r²SCAN run on Ce3Ru2In3 (space group C2/m) finished: EFG Vzz (Ru) = 23.3 ×10²¹ V/m², EFG asymmetry (Ru) = 0.25, Ru quadrupolar coupling magnitude = 259 MHz, position of the highest-frequency peak in the ruthenium NQR spectrum = 76.9 MHz
r²SCAN run on Cs3Tl(SeO4)2 (space group P-3m1) finished: EFG Vzz (Tl) = 0.45 ×10²¹ V/m², EFG asymmetry (Tl) = 0.00, EFG Vzz (Se) = -2.50 ×10²¹ V/m², EFG asymmetry (Se) = 0.00
r²SCAN run on Rh₅TiSc₂Si₂ (space group P4/mbm, tetragonal) finished: EFG Vzz (Sc) = -1.56 ×10²¹ V/m², EFG asymmetry (Sc) = 0.68, Sc quadrupolar coupling magnitude = 8.27 MHz, position of the highest-frequency peak in the scandium NQR spectrum = 1.69 MHz, EFG Vzz (Ti) = -1.93 ×10²¹ V/m², EFG asymmetry (Ti) = 0.00
r²SCAN run on K₂Mg[B₆O₇(OH)₆]₂·4H₂O (space group P1̄, triclinic) finished: EFG Vzz (K) = 0.95 ×10²¹ V/m², EFG asymmetry (K) = 0.52, K quadrupolar coupling magnitude = 1.38 MHz, position of the highest-frequency peak in the potassium NQR spectrum = 0.722 MHz, EFG Vzz (Mg) = -0.72 ×10²¹ V/m², EFG asymmetry (Mg) = 0.25
r²SCAN run on In₃CuPd₄ (space group P4/mmm, tetragonal) finished: EFG Vzz (Cu) = 0.92 ×10²¹ V/m², EFG asymmetry (Cu) = 0.00, Cu quadrupolar coupling magnitude = 4.89 MHz, position of the highest-frequency peak in the copper NQR spectrum = 2.45 MHz
r2SCAN+rVV10 run on SnBr₄ (space group P2₁/c, monoclinic) finished: EFG Vzz (Sn) = -0.61 ×10²¹ V/m², EFG asymmetry (Sn) = 0.85
r²SCAN run on Au₄AgCu₅ (space group P4/mmm, tetragonal) finished: EFG Vzz (Ag) = 1.83 ×10²¹ V/m², EFG asymmetry (Ag) = 0.00
r²SCAN run on Mg5PdAu6 (space group Immm) finished: EFG Vzz (Pd) = 1.15 ×10²¹ V/m², EFG asymmetry (Pd) = 0.66, Pd quadrupolar coupling magnitude = 18.3 MHz, position of the highest-frequency peak in the palladium NQR spectrum = 5.12 MHz
r²SCAN run on Pt₂PdYSi₂ (space group P3̄m1, trigonal) finished: EFG Vzz (Y) = -1.65 ×10²¹ V/m², EFG asymmetry (Y) = 0.00, EFG Vzz (Pd) = 1.85 ×10²¹ V/m², EFG asymmetry (Pd) = 0.00, Pd quadrupolar coupling magnitude = 29.5 MHz, position of the highest-frequency peak in the palladium NQR spectrum = 8.84 MHz
r²SCAN run on Rh₂ZrHfSb₂ (space group R3m, rhombohedral) finished: EFG Vzz (Hf) = 0.33 ×10²¹ V/m², EFG asymmetry (Hf) = 0.00, Hf quadrupolar coupling magnitude = 27.1 MHz, position of the highest-frequency peak in the hafnium NQR spectrum = 5.80 MHz, EFG Vzz (Zr) = -0.166 ×10²¹ V/m², EFG asymmetry (Zr) = 0.00
r²SCAN run on OsLaGe₃ (space group I4mm, tetragonal) finished: EFG Vzz (La) = 1.14 ×10²¹ V/m², EFG asymmetry (La) = 0.00, La quadrupolar coupling magnitude = 5.69 MHz, position of the highest-frequency peak in the lanthanum NQR spectrum = 1.22 MHz
r²SCAN run on GaZn₂AuLa (space group Imm2, orthorhombic) finished: EFG Vzz (La) = 3.74 ×10²¹ V/m², EFG asymmetry (La) = 0.22, La quadrupolar coupling magnitude = 18.6 MHz, position of the highest-frequency peak in the lanthanum NQR spectrum = 3.97 MHz, EFG Vzz (Ga) = 2.37 ×10²¹ V/m², EFG asymmetry (Ga) = 0.35
r2SCAN+U+rVV10 run on RbTl2TiBr6 (space group P-1) finished: EFG Vzz (Ti) = 8.43 ×10²¹ V/m², EFG asymmetry (Ti) = 0.21, Ti quadrupolar coupling magnitude = 50.4 MHz, position of the highest-frequency peak in the titanium NQR spectrum = 10.7 MHz
r²SCAN run on Ba2Cu5Ga4 (space group Fmmm) finished: EFG Vzz (Ba) = 10.5 ×10²¹ V/m², EFG asymmetry (Ba) = 0.99, Ba quadrupolar coupling magnitude = 60.1 MHz, position of the highest-frequency peak in the barium NQR spectrum = 34.6 MHz, EFG Vzz (Ga) = -6.11 ×10²¹ V/m², EFG asymmetry (Ga) = 0.29
r²SCAN run on Al₆NbTi (space group P4/mmm, tetragonal) finished: EFG Vzz (Ti) = -2.49 ×10²¹ V/m², EFG asymmetry (Ti) = 0.00, Ti quadrupolar coupling magnitude = 14.8 MHz, position of the highest-frequency peak in the titanium NQR spectrum = 3.18 MHz, EFG Vzz (Nb) = -7.89 ×10²¹ V/m², EFG asymmetry (Nb) = 0.00
r2SCAN+U run on MnGe2F6 (space group P21/c) finished: EFG Vzz (Mn) = -1.80 ×10²¹ V/m², EFG asymmetry (Mn) = 0.20, Mn quadrupolar coupling magnitude = 14.4 MHz, position of the highest-frequency peak in the manganese NQR spectrum = 4.28 MHz, EFG Vzz (Ge) = -17.3 ×10²¹ V/m², EFG asymmetry (Ge) = 0.09